Computed values

Compound & Space group & System & Functional & Strain energy [meV/atom] & Average of the two in-plane principal stresses (tension taken as positive) [GPa] \\
\hline
ScGaN2 & P4/mmm & +1% biaxial strain in the (100) plane & DFT-PBEsol & 2.732 & 4.531 \\